DFT results

We ran GGA-PBEsol on In5AlAs5P [Pmm2] and found that its polycrystalline longitudinal elastic wave velocity vl is 4.322 km/s, its aggregate shear-wave velocity VS is 2.350 km/s and its θD^el is 260.9 K.
When the (0 1 0) orthorhombic TiMo surface [No. 65] (d_slab = 13.9 Å) is calculated with GGA-PBEsol, the density of electronic states g(E) within roughly 0.2 eV on either side of the Fermi level is 1.163 states/eV per atom.
When the (11-20) rhombohedral B2NP surface [No. 160] (d_slab = 5.8 Å) is calculated with GGA-PBE, the CBM depth below vacuum is 4.21 eV.
We ran GGA-PBE on the (110) surface of CoCuAl [F-43m] (3.9 Å film) and found that its mean NN distance is 2.395 Å, its film thickness t from the outermost nuclear positions is 2.706 Å and its minimum atomic pair distance r_min is 2.373 Å.
When Ge substituting for Ga (site 1 of 3) in monoclinic In2Ga3AlAs6 [No. 6] (substitution level 1/6) is calculated with LDA (remark: doubtful: it includes the strain energy of another functional's geometry), the substitution energy E_sub is 1.13 eV.
When MgZn3O4 [Pm-3m] is calculated with GGA-PBE, the volume per atom is 10.1 Å3/atom.
When a neutral Ni-on-Sn antisite defect (10-fold site) in rhombohedral Zr2PtNiSn2 [No. 160] (24 atoms per supercell) is calculated with GGA-PBE (remark: doubtful), the net μ_spin per cell is 0.132 Bohr magnetons and the maximum spin magnetic moment on a single atom is 0.044 Bohr magnetons.
We ran HSE06@PBE on the (0 0 1) K2NiF4-type Ba2SnO4 surface (d_slab = 13.3 Å) and found that its calculated smallest direct gap is 4.022 eV.